Simulation summary

InGaZnO4 in a low-density amorphous state at 5.24 g/cm³, O atom (neighbours Ga at 1.82 Å (which has 4 O), In at 2.08 Å (4 O), In at 2.18 Å (6 O); 2.75 Å from the defect) at an O vacancy (charge +1; the missing O was bonded to 1 In, 1 Ga and 1 Zn; nearest metals In at 1.8 Å, Zn at 2.1 Å, Ga at 2.8 Å, In at 3.0 Å and Ga at 3.3 Å); HSE06 on r2SCAN geometries (remark: not checked against measurements; a learned potential made the glass; this form is never the stable one in HSE06); isotropic ¹⁷O hyperfine coupling: -51.5 MHz; principal ¹⁷O hyperfine value (smallest in size): -39.5 MHz; principal ¹⁷O hyperfine value (middle in size): -39.6 MHz; principal ¹⁷O hyperfine value (largest in size): -75.5 MHz